| Compound | Symmetry | System | Method | Volume [Å³ per atom] |
|---|---|---|---|---|
| MgZn2O3 | I4/mmm | at 6 GPa | rigid-ion Morse (force field) | 8.9 |
| tetragonal yttrium ruthenium indium carbide YRu2In2C | P4/mmm, #123 | - | r²SCAN | 17.6 |
| trigonal potassium lithium cadmium selenide KLiCdSe2 | P3m1, #156 | - | PET-MAD-S 1.6 (machine-learned potential) | 26.2 |
| rhombohedral ordered In0.75Ga0.25N | R-3m, #166 | - | HSE06 | 11.7 |